| Crystal | System | Functional | Remark | Spacing between cation layers 7 and 8 (counted from the polarization's positive face) [Å] |
|---|---|---|---|---|
| a free-standing (011) film of 8 cation layers cut from polar orthorhombic (Pca21) HfO2 | polar axis c, with 3 × (O replaced by 2 F) on each face per 37 Å² cell | r2SCAN+rVV10 | not checked against measurements | 1.674 |